r2SCAN meta-GGA predicts that Zr3Si2 (P4/mbm, #127) has a root mean square Fermi speed of 0.34 ×10⁶ m/s, a coupling weighted logarithmic mean phonon energy of 22 meV, a coupling weighted root mean square phonon energy of 26 meV, a lambda times mean square phonon energy of 270 meV², a phonon energy below which half of lambda lies of 21 meV and a highest phonon energy of 50 meV.
r2SCAN meta-GGA gives YSc3O6 (Ia-3) a highest phonon frequency of 702 cm-1, a highest longitudinal phonon frequency at gamma of 702 cm-1, a mean phonon frequency of 358 cm-1, a Debye temperature of the mean phonon frequency of 688 K, a widest phonon gap of 20 cm-1 and a zero point energy of 66.7 meV/atom.
r²SCAN+rVV10 gives SrSb2O4 (C2/m, #12) (remark: without LO-TO splitting) a highest zone-center phonon frequency of 748 cm⁻¹.
r2SCAN meta-GGA gives ordered Sr0.2Ca0.8S (C2/m, #12) (temp. 300 K) a frequency below which heat is carried (50%) of 81 cm-1 and a frequency below which heat is carried (90%) of 183 cm-1.
r2SCAN meta-GGA predicts that PdAs2O6 (P-31m) has a highest phonon frequency of 764 cm-1, a mean phonon frequency of 432 cm-1, a Debye temperature of the mean phonon frequency of 828 K, a widest phonon gap of 24 cm-1, a zero point energy of 80.3 meV/atom and an isochoric specific heat at 298 K of 0.440 J/(g K).
HSE06+SOC gives electrons in LaTeF (P63/mmc) a Seebeck coefficient at 900 K (doping 1e+18 per cm³) of -484 μV/K, a Seebeck coefficient at 900 K (doping 1e+19 per cm³) of -289 μV/K and a Seebeck coefficient at 900 K (doping 1e+20 per cm³) of -124 μV/K.
r2SCAN meta-GGA predicts that CaSc2HfO6 (R3, #146) has an electronic permittivity of 4.09, an ionic permittivity of 12.6, a refractive index of 2.02, a birefringence of 0.063, a reflectance below the gap of 0.115 and an electronic polarisability of 15.1 Å³ per formula unit.
r2SCAN meta-GGA predicts that GaV3O9 (C2/c) has an energy above hull of 5 meV/atom, a cohesive energy of 5.67 eV/atom and a density of 3.12 g/cm³.